Computed values

compound, space group, system, functional, remark, "change in the relaxed work of separation per Zr atom (its segregation energy from the crystal to the new surface, negative if it embrittles) [eV]", relative change in the relaxed work of separation (from the pure crystal's) [%]
Co, "P63/mmc, hexagonal", "cleavage along a (0001) plane doped with Zr at Co sites, Zr coverage 4.78 atoms nm⁻² or 1 per 4 primitive 1×1 cells, no net cell charge, cleavage through a 1.98 Å interlayer gap", RPBE on rescaled PBEsol geometries, the same calculation in PBEsol missed its lab check, -0.94, -18.0
Cu, "Fm-3m, cubic", "cleavage along a (111) plane doped with Zr at Cu sites, Zr coverage 4.52 atoms nm⁻² or 1 per 4 primitive 1×1 cells, no net cell charge, cleavage through a 2.06 Å interlayer gap", r²SCAN+rVV10 on r²SCAN geometries, the same calculation in r2SCAN missed its lab check, -0.95, -18.5